{"formula": "fergusonite LuNbO4", "xc": "HSE", "mean distance from Lu to its 8 nearest neighbours [Å]": 2.325}